Computed values

We ran LDA on InPS2Se2 (C2) (remark: doubtful) and found that its mean electron effective mass is 0.86 m_e.

We ran rVV10 on a sheet of TeAsCl (P63mc) (2 layers) and found that its mean electron effective mass is 0.26 m_e.

When Rb2TiBr4I2 (C2/m) is calculated with PBEsol (remark: doubtful), the mean electron effective mass is 1.60 m_e.

When Mg6SeS2Te3 (P31m) is calculated with r2SCAN, the mean electron effective mass is 0.25 m_e.